r2SCAN meta-GGA run on Cs6TeSO8F2 in F-43m, +3% biaxial strain in the (111) plane finished: E(ε) − E(0) = 4.845 meV atom⁻¹, average in-plane stress (σ_xx + σ_yy)/2 (tensile > 0) = 1.127 GPa
r2SCAN meta-GGA run on monoclinic Cd2Ge3O8 in C2/m, #12, -1.2% strain applied along the [100] axis finished: E(ε) − E(0) = 1.012 meV atom⁻¹, σ (uniaxial, tension positive) = -2.155 GPa
r2SCAN meta-GGA run on YAuOS in Cmme, +2% biaxial strain in the (001) plane, other dimensions held finished: E(ε) − E(0) = 9.208 meV atom⁻¹, average in-plane stress (σ_xx + σ_yy)/2 (tensile > 0) = 4.158 GPa
PET-OMAD-S (machine-learned potential) run on rhombohedral AgZnIn2 in R-3m, #166, +1.2% biaxial strain parallel to (0001) finished: E(ε) − E(0) = 1.280 meV atom⁻¹, average in-plane stress (σ_xx + σ_yy)/2 (tensile > 0) = 0.842 GPa
DFT (PBEsol) run on monoclinic ordered In0.25Al0.75N in Pm, #6, +3% biaxial strain parallel to (001) finished: E(ε) − E(0) = 21.53 meV atom⁻¹, average in-plane stress (σ_xx + σ_yy)/2 (tensile > 0) = 9.755 GPa
SevenNet-0 (machine-learned potential) run on CoPt5Zn4 in P4/mmm, -0.5% biaxial strain in the (001) plane finished: E(ε) − E(0) = 0.330 meV atom⁻¹, average in-plane stress (σ_xx + σ_yy)/2 (tensile > 0) = -0.743 GPa
r2SCAN meta-GGA run on monoclinic SrHg2InBi in C2/m, #12, +1% biaxial strain parallel to (010) finished: E(ε) − E(0) = 0.922 meV atom⁻¹, average in-plane stress (σ_xx + σ_yy)/2 (tensile > 0) = 0.428 GPa
r2SCAN meta-GGA run on tetragonal CoNiP in P4/nmm, #129, -3% biaxial strain parallel to (100) (remark: doubtful) finished: E(ε) − E(0) = 25.76 meV atom⁻¹
DFT (PBEsol) run on tetragonal Pd7PbP2 in I4/mmm, #139, -2.4% biaxial strain parallel to (001) finished: E(ε) − E(0) = 16.23 meV atom⁻¹, average in-plane stress (σ_xx + σ_yy)/2 (tensile > 0) = -6.502 GPa
GFN1-xTB (tight binding) run on CuAu-ordered In0.5Ga0.5P in P-4m2, #115, +2.4% biaxial strain parallel to (001) finished: E(ε) − E(0) = 7.765 meV atom⁻¹, average in-plane stress (σ_xx + σ_yy)/2 (tensile > 0) = 2.113 GPa
r2SCAN meta-GGA run on Ca2Ga2O5 in Ima2, -1% biaxial strain in the (001) plane finished: E(ε) − E(0) = 2.466 meV atom⁻¹, average in-plane stress (σ_xx + σ_yy)/2 (tensile > 0) = -3.054 GPa
PET-OMat-S (machine-learned potential) run on monoclinic Rb2Ag2HfTe4 in C2/m, #12, +2% biaxial strain parallel to (001) finished: E(ε) − E(0) = 4.484 meV atom⁻¹, average in-plane stress (σ_xx + σ_yy)/2 (tensile > 0) = 1.094 GPa
PBEsol+D3(BJ) run on monoclinic Cu2ZnGeS2Te2 in C2, #5, +1.2% biaxial strain parallel to (001) finished: E(ε) − E(0) = 2.180 meV atom⁻¹, average in-plane stress (σ_xx + σ_yy)/2 (tensile > 0) = 1.218 GPa
rev-vdW-DF2 run on monoclinic BiBr3 in P2_1/c, #14, +0.5% strain applied along the [010] axis finished: E(ε) − E(0) = 0.019 meV atom⁻¹, σ (uniaxial, tension positive) = 0.086 GPa
N12 run on monoclinic Pb3SnS4 in C2/c, #15, -1.5% strain applied along the [001] axis finished: E(ε) − E(0) = 1.242 meV atom⁻¹, σ (uniaxial, tension positive) = -0.944 GPa
SevenNet-l3i5 (machine-learned potential) run on tetragonal Nb2Mo5 in I4/mmm, #139, +1.6% strain applied along the [110] axis finished: E(ε) − E(0) = 1.105 meV atom⁻¹, σ (uniaxial, tension positive) = 1.351 GPa
SevenNet-0 (machine-learned potential) run on monoclinic Y3Cu2Pd2Ga4 in Cm, #8, (001) in-plane biaxial strain of +4.5%, no out-of-plane cell relaxation finished: E(ε) − E(0) = 41.04 meV atom⁻¹, average in-plane stress (σ_xx + σ_yy)/2 (tensile > 0) = 6.987 GPa
SevenNet-0 (machine-learned potential) run on orthorhombic ScCoZn in Imma, #74, +1% biaxial strain parallel to (100) finished: E(ε) − E(0) = 1.287 meV atom⁻¹, average in-plane stress (σ_xx + σ_yy)/2 (tensile > 0) = 1.377 GPa
r2SCAN meta-GGA run on monoclinic Sr2SnO4 in P2_1/c, #14, -0.8% strain applied along the [010] axis finished: E(ε) − E(0) = 0.491 meV atom⁻¹, σ (uniaxial, tension positive) = -1.042 GPa
MACE-MPA-0 (machine-learned potential) run on cubic EuRh2 in Fd-3m, #227, -1.2% biaxial strain parallel to (001) finished: E(ε) − E(0) = 2.716 meV atom⁻¹, average in-plane stress (σ_xx + σ_yy)/2 (tensile > 0) = -1.978 GPa
Tersoff (force field) run on 2H-Ge, +3% biaxial strain parallel to (11-20) finished: E(ε) − E(0) = 20.82 meV atom⁻¹, average in-plane stress (σ_xx + σ_yy)/2 (tensile > 0) = 4.651 GPa
r2SCAN+D3(BJ) run on monoclinic S in P2_1/c, #14, -1.2% biaxial strain parallel to (100) finished: E(ε) − E(0) = 0.549 meV atom⁻¹, average in-plane stress (σ_xx + σ_yy)/2 (tensile > 0) = -0.236 GPa
PET-OMAD-S (machine-learned potential) run on BaSrZrTiO6 in F-43m, +4.5% uniaxial strain along [001] finished: E(ε) − E(0) = 19.31 meV atom⁻¹, σ (uniaxial, tension positive) = 9.804 GPa
MACE-MPA-0 (machine-learned potential) run on rhombohedral Sn3PtS7Te in R3m, #160, +3% strain applied along the [0001] axis finished: E(ε) − E(0) = 5.464 meV atom⁻¹, σ (uniaxial, tension positive) = 2.367 GPa